Calculated properties

non-crystalline InGaZnO₄ formed by cooling at 3 kelvin per picosecond, O atom (bonded to 1 In, 1 Ga and 1 Zn; 2.98 Å from the defect) at an O vacancy (charge 0; the missing O was bonded to 1 In, 1 Ga and 2 Zn; nearest metals Ga at 1.6 Å, Zn at 1.9 Å, Zn at 2.5 Å, In at 2.5 Å and Ga at 3.5 Å)
functional: DFT (r2SCAN)
remark: such values missed their lab check; a learned potential made the glass
¹⁷O quadrupolar coupling constant C_Q: 4.92 MHz
quadrupolar asymmetry parameter η_Q: 0.80